Calculated properties

Within DFT-PBEsol, the (11-20) surface of BaLa2Pt (R-3m) (10.6 Å film) is found to have an electron work function of 2.78 eV.